At the HSE06 level, Nb5V (C2/m, monoclinic) shows a density of states within about 0.2 eV of the Fermi level of 1.273 states/eV per atom.
At the LDA level, Sc2ZnAl2(100) (P4/mbm, tetragonal) (9.8 Å thick film) (remark: doubtful: it includes the strain energy of another functional's geometry) shows a surface energy of 1.73 J/m2.